Task: estimate the r2SCAN+rVV10 result for the (100) face of Ag2GaBO4 (space group I-4, No. 82) (film 4.8 angstroms in thickness).
Answer: surface energy per unit area 0.92 J m⁻²

Task: estimate the PET-MAD-S 1.6 (machine-learned potential) result for the (11-20) surface of VMo3Ga2C2 (space group P3m1) (7.5 Å film).
Answer: surface energy per unit area 2.47 J m⁻²

Q: What does r²SCAN give for the (010) face of K2HSBr (space group P2_1/m, No. 11) (film 12.0 angstroms in thickness)?
A: The surface energy per unit area is 0.25 J m⁻².

Task: estimate the TM result for the (100) face of NbPd8 (space group I4/mmm, No. 139) (film 16.5 angstroms in thickness) (remark: doubtful: it includes the strain energy of another functional's geometry).
Answer: surface energy per unit area 2.34 J m⁻²

As measured, Se (P3121) has a mean surface energy of 0.291 J/m² (sessile drop).
Task: estimate the DFT-LDA result for the (111) surface of Se (space group Pm-3m) (9.7 Å film).
Answer: surface energy per unit area 0.48 J m⁻²

Experimentally, Au (fcc, Fm-3m) has a mean surface energy of 1.4 J/m².
Task: estimate the GGA-PBEsol result for the (11-20) face of hcp Au (space group P6_3/mmc, No. 194) (film 7.1 angstroms in thickness).
Answer: surface energy per unit area 1.16 J m⁻²

Task: estimate the HSE result for the (010) face of Ge3O4 (space group Pbam, No. 55) (film 20.9 angstroms in thickness).
Answer: surface energy per unit area 0.31 J m⁻²

Task: estimate the r²SCAN result for the (110) face of WMo9 (space group P4/mmm, No. 123) (film 8.9 angstroms in thickness).
Answer: surface energy per unit area 3.09 J m⁻²

Task: estimate the optPBE-vdW result for the (10-11) face of Co2ZnSn4 (space group R-3m, No. 166) (film 10.8 angstroms in thickness) (remark: doubtful: it includes the strain energy of another functional's geometry).
Answer: surface energy per unit area 0.87 J m⁻²

Q: What does MS-PBEl give for the (110) face of TiIrZnGa (space group F-43m, No. 216) (film 8.6 angstroms in thickness) (remark: doubtful: it includes the strain energy of another functional's geometry)?
A: The surface energy per unit area is 1.65 J m⁻².

Task: estimate the HSEsol result for the (001) surface of Sc2TaNbGe2 (space group P-4m2) (7.4 Å film) (remark: doubtful: it includes the strain energy of another functional's geometry).
Answer: surface energy per unit area 1.22 J m⁻²

Q: What does HSE give for the (10-10) face of V2W (space group P6_3/mmc, No. 194) (film 12.7 angstroms in thickness) (remark: doubtful: it includes the strain energy of another functional's geometry)?
A: The surface energy per unit area is 3.37 J m⁻².